Compound & Case & Functional & Remark & Result \\
\hline
Σ43 (556)[1-10] symmetric tilt grain boundary in bcc Ta & - & r²SCAN & not checked against measurements; a lower structure may exist; may depend on the cell's size & work of separation 4.59 J/m² \\
the C54 TiSi2(001) / C11b WSi2(110) junction & listed from the bottom up, strained by up to 2.7%, close-packed rows parallel, with a the shortest axis and c the longest & PBEsol + Landauer transport & the same calculation in r2SCAN missed its lab check on sharp joins of pure metals; an idealized interface; sensitive to the cell, as the crystal has few channels & specific resistance 8.42 fΩ m²; mean electron reflection probability (incident from the lower TiSi2) 85.9 %; mean electron reflection probability (incident from the upper WSi2) 46.3 %; Landauer conductance per area 0.07846 ×10¹⁵ S/m² \\
gas-phase oxygen atom transfer reaction WO3 + CO → WO2 + CO2 & - & r²SCAN-D4//ωB97X-D3(BJ) & the same calculation in ωB97M-V missed its lab check on activation energies; DFT didn't confirm the whole path & transition-state enthalpy at 298 K (relative to the separated reactants, singlet path, step 1 of 2) -87.2 kJ/mol \\
180° DW on (10-10) in wurtzite-type ZnO & zigzag-type domain wall, IDB* configuration, strained biaxially by -4% transverse to the polar axis & r²SCAN & not checked against measurements & wall energy 213.8 mJ/m²; barrier for the whole wall to move one step 396.5 mJ/m²; change in polarization across the wall 205.4 μC/cm² \\
gaseous HiPr-amd⁺ & doublet, cation of: N,N'-diisopropylacetamidine & ωB97X-D3(BJ) & - & lowest Hirshfeld spin population on one CH3 group 0.01; highest Hirshfeld spin population on one CH3 group 0.06; Hirshfeld spin population on the C atom that bears no H 0.04; Hirshfeld spin population on the N atom that bears no H 0.68; Hirshfeld spin population on each CH group 0.04; Hirshfeld spin population on the NH group 0.07 \\
P42/nmc tetragonal HfO2 containing 3.12% carbon on the metal sites & 0 GPa, Hf31CO64 quasirandom supercell, single configuration & r²SCAN & not checked against measurements; the tetragonal cell is distorted, and is tetragonal only on average & shortest edge of the pseudocubic cell 5.058 Å; middle edge of the pseudocubic cell 5.090 Å; longest edge of the pseudocubic cell 5.214 Å \\
Cu at the Rh/TiN coincidence phase boundary with (111) planes facing each other and Ti-terminated TiN & A = 1.00 nm² per solute, coincidence lattice of 16:13 surface meshes, azimuthal rotation 13.9°, TiN strained by -0.4% and -0.4% & r²SCAN & not checked against measurements; an idealized interface, with no sites tried inside the TiN; the conductor would break within itself first & free-surface segregation energy from a substitutional site in bulk Rh (negative if bound) (solute on the TiN fracture surface) -0.04 eV \\
the reaction Ti(NH2)F* → Ti(NH)F* + H* on N/Ti-terminated TiN(100) & - & rev-vdW-DF2 & the barrier may be too low, as DFT didn't follow the whole path & N-H distance in the transition state (breaking bond) 1.44 Å; magnitude of the transition state's imaginary frequency (rigid slab) 1221 cm-1; net Bader charge on the adsorbate in the transition state -0.29 e; zero-point correction to the forward barrier -0.15 eV \\